formula  space group  system  theory  remark  result
wurtzite AlN  P63mc  Ge on Al's site next to a vacancy of N, charge +1, spin 1/2, about Cs symmetry, nucleus: Al with 3 N at 1.86 to 1.87 Å, 3.14 Å from the atom with the most spin  HSE06  -  ²⁷Al nuclear quadrupole coupling constant (NQCC) 18.1 MHz; quadrupolar asymmetry parameter ηQ 0.14; spin density integrated over the atom's Voronoi cell 0.116 electrons; site-projected net spin of s character (PAW sphere) 0.008 electrons; atomic p spin population ρp (PAW sphere) 0.018 electrons; d-projected spin magnetization within the atom's PAW sphere 0.006 electrons
θ-Al2O3  C2/m, monoclinic  defect pair of F replacing O and F replacing O (FO–FO), charge +1, spin 1/2, on the O site with 3 Al at a mean 1.83 Å and the O site with 3 Al at a mean 1.79 Å, about C1 symmetry, nucleus: Al with 2 O at 1.76 to 1.77 Å and 2 F at 1.85 to 1.90 Å, with the most spin  DD-PBE0 on HSE06 geometries  this charge is never the stable one  ²⁷Al nuclear quadrupole coupling constant (NQCC) 18.4 MHz; spin density integrated over the atom's Voronoi cell 0.331 electrons
hafnium zirconium oxide HfZrO4  Pc, monoclinic  defect pair of La replacing Zr and Al replacing Hf (LaZr–AlHf), polar orthorhombic phase, Hf and Zr in alternate (001) planes, charge -1, spin 1/2, about C1 symmetry, nucleus: Al with 5 O at 1.84 to 1.98 Å, part of the defect, 1.87 Å from the atom with the most spin  HSE06  this charge is never the stable one  ²⁷Al nuclear quadrupole coupling constant (NQCC) 3.22 MHz; quadrupolar asymmetry parameter ηQ 0.46; spin density integrated over the atom's Voronoi cell -0.005 electrons; site-projected net spin of s character (PAW sphere) -0.001 electrons; atomic p spin population ρp (PAW sphere) -0.002 electrons; d-projected spin magnetization within the atom's PAW sphere -0.001 electrons
o-HfO2  Pca2_1, orthorhombic  defect pair of Si replacing Hf and Al replacing Hf (SiHf–AlHf), charge 0, spin 1/2, about C1 symmetry, nucleus: Al with 5 O at 1.86 to 1.95 Å, part of the defect, 1.95 Å from the atom with the most spin  PBEsol on HSE06 geometries  a lower, rearranged state exists; the electron may be partly the host's own  ²⁷Al nuclear quadrupole coupling constant (NQCC) -4.57 MHz; spin density integrated over the atom's Voronoi cell -0.007 electrons